Compound & Symmetry & System & Functional & Remark & Result \\
\hline
Ta5Ru & C2/m & (100) surface, 4.8 Å film & r²SCAN & - & DOS within ~0.2 eV of E_F 0.947 states/eV per atom \\
(110)-oriented Pd2Al surface & I4/mmm & 14.5 Å film & GGA-PBEsol & - & DOS within ~0.2 eV of E_F 0.362 states/eV per atom \\
Pt6Ni2Al & C2/m & - & GGA-PBEsol & - & DOS within ~0.2 eV of E_F 1.190 states/eV per atom; spin polarisation of the electronic states near the Fermi level -20.26 %; Hill shear modulus 88.70 GPa; polycrystalline Young's modulus (Hill) 238.3 GPa; largest on-site spin moment 0.314 μB; Poisson's ratio (Hill) 0.343 \\
(110)-oriented CoAg2Al2 surface & I4mm & 14.6 Å film & GGA-PBEsol & - & DOS within ~0.2 eV of E_F 0.512 states/eV per atom; spin polarisation of the electronic states near the Fermi level -12.81 %; largest on-site spin moment 0.690 μB \\
(110)-oriented BaSr3Cu2 surface & C2/m & 12.5 Å film & r²SCAN & - & DOS within ~0.2 eV of E_F 0.846 states/eV per atom \\
(100)-oriented Sc2SbSe surface & Pnma & 16.9 Å film & r²SCAN+rVV10 & - & DOS within ~0.2 eV of E_F 0.499 states/eV per atom \\
(100)-oriented AuIn8 surface & I4/mmm & 4.9 Å film & HISS & doubtful & DOS within ~0.2 eV of E_F 0.648 states/eV per atom \\
(110)-oriented Hf2NiAg3 surface & P4mm & 9.7 Å film & GGA-PBEsol & - & DOS within ~0.2 eV of E_F 0.654 states/eV per atom; largest on-site spin moment 0.000 μB \\